Simulation summary

Compound, Symmetry, Case, Functional, Remark, Result
TiZrSnSe6, R3, in the unit cell of HfZrSnSe6, optB86b-vdW, -, DOS within ~0.2 eV of EF 0.267 states/eV per atom
CaMgAu2, P4/mmm, -, LDA, -, DOS within ~0.2 eV of EF 0.405 states/eV per atom; mean Fermi speed 7.972 10⁵ m/s
ZrWCoSi2, I-4m2, -, PBEsol, -, DOS within ~0.2 eV of EF 0.859 states/eV per atom; electron spin polarization in an energy window around EF -31.36 %; G_VRH 53.02 GPa; VRH Young's modulus 145.7 GPa; elastic modulus C11 230.4 GPa; elastic modulus C12 175.3 GPa
Ba2ScTiO6, Fm-3m, on the lattice of Ba2ScSnO6, TM, -, DOS within ~0.2 eV of EF 0.674 states/eV per atom
SrAg2GaGe, Imm2, -, HISS, -, DOS within ~0.2 eV of EF 0.321 states/eV per atom
Zr2Cu3Si, R-3m, -, N12, "doubtful: a missing or small moment may come from starting with too little spin, or none", DOS within ~0.2 eV of EF 1.251 states/eV per atom; electron spin polarization in an energy window around EF 0.68 %; largest atomic spin magnetic moment 0.032 μB
MnSnN2, I-42d, -, PBEsol+SOC, not the ground state, DOS within ~0.2 eV of EF 0.154 states/eV per atom; largest atomic spin magnetic moment 4.225 μB; maximum on-site orbital magnetic moment (absolute value) 0.003 μB
CdRhNiHg, F-43m, -, HISS, -, DOS within ~0.2 eV of EF 0.149 states/eV per atom; G_VRH 55.65 GPa; VRH Young's modulus 148.4 GPa; elastic modulus C11 189.3 GPa; elastic modulus C12 128.0 GPa; elastic modulus C44 82.93 GPa
TaRuAgCu, Pmmm, -, HSE06, -, DOS within ~0.2 eV of EF 0.573 states/eV per atom; mean Fermi speed 4.030 10⁵ m/s
Sc2Zr2CoNiZn2, I4mm, under an applied pressure of 2 GPa, r²SCAN+SOC, "doubtful: the average over energy may be far from the value at the Fermi level itself, and can even change the other way", DOS within ~0.2 eV of EF 0.753 states/eV per atom
A15 Ta3Au, -, +0.5% uniaxial strain parallel to [001], LAK, -, DOS within ~0.2 eV of EF 1.235 states/eV per atom
YPd2Al, P63/mmc, under an applied pressure of 3 GPa, r²SCAN, -, DOS within ~0.2 eV of EF 0.538 states/eV per atom
MgMnP, P4/nmm, -, r²SCAN, -, DOS within ~0.2 eV of EF 0.320 states/eV per atom; electron spin polarization in an energy window around EF 41.79 %; largest atomic spin magnetic moment 2.488 μB
HfTaNbC2, Imm2, -, MS-PBEl, -, DOS within ~0.2 eV of EF 0.290 states/eV per atom
Sc3YO, Pm-3m, at 0.5 GPa, HSE12s, -, DOS within ~0.2 eV of EF 1.484 states/eV per atom
TiCuAl2, P4/mmm, in the unit cell of ScCuAl2, HSE06, -, DOS within ~0.2 eV of EF 0.387 states/eV per atom; mean Fermi speed 5.531 10⁵ m/s